Computed values

RPBE on r2SCAN+rVV10 geometries gives one Al adatom on unsupported graphene with a double vacancy whose 4 dangling bonds are each capped by one H (remark: not checked against measurements) a through-plane migration barrier across the sheet from the landing site of 1.57 eV.
hybrid DFT (HSE06) gives the carbon interstitial (C_i) in the vicinity of the SiO2–4H-SiC(11-20) interface (2.2 Å into the amorphous SiO2 from interface 1, bonded to 1 O + 1 Si at charge +2, bonded to 1 O + 2 Si at charge -2) (remark: one site in one model; one charge is only metastable; includes a wider rearrangement of the stack; this method missed its lab check) a Fermi level above the 4H-SiC VBM at which charge states 0 and -1 have equal formation energy of 3.55 eV, a 0/-1 charge-transition level with respect to the 4H-SiC CBM, positive below it of -0.41 eV, a (0/-1) charge transition level above the VBM of amorphous SiO2 of 5.91 eV and an energy from the 0/-1 transition level up to the amorphous SiO2 CBM of 1.57 eV.
ωB97M-V/SMD//B3LYP-D4 predicts that the HF-mediated hydrolysis of the Si–Br bond on halogen-etched silicon in aqueous media (cluster model: SiH(SiH3)2–Br) (3 further explicit waters, etchant at 1 mol/L, associative path) (remark: this method missed its lab check; no saddle was found, so a constrained structure stands in for it) has an electronic energy of the Si–O bond-forming first transition state with respect to the separated reactants of -22.1 kJ/mol.
DFT (r2SCAN) predicts that germanium at the titanium position (Ge_Ti) in anatase titanium dioxide (I41/amd) (in its lowest form at each charge) (remark: the supercell may bias an open shell's anisotropy; not checked against measurements) has a minimum principal component of the elastic dipole tensor, charge state +1, Fermi level at the valence band maximum (positive for expansion) of -3.7 eV, a second-largest principal value of the elastic dipole tensor Pij at q = +1 with the Fermi level at the valence band edge (positive sign for expansion) of -2.0 eV and a highest elastic dipole principal value for the defect with charge +1, Fermi level at the top of the valence band (expansion positive) of -0.3 eV.